Calculated properties

Al₂NBr (P-6m2) by LDA => density of states within about 0.2 eV of the Fermi level 0.090 states/eV per atom